DFT results

- alpha-GaPO4 (space group P3_121, no. 152): DFT-LDA electron band mass 0.49 m0